PBEsol (partly with r2SCAN force constants) + T-matrix and Boltzmann transport predicts that a Sn-for-C substitution in 4H-SiC (space group P63mc) (4H polytype, hexagonal (h) C site, neutral, 1e20 defects/cm³, averaged over directions) (remark: the same calculation in r2SCAN missed its lab check; from a small supercell, whose images affect the defect strongly) has a κ_lat at 300 K with the defects modeled as pure mass disorder of 149 W/m·K and a phonon thermal conductivity at 300 K with defect-induced force-constant changes but no mass difference of 255 W/m·K.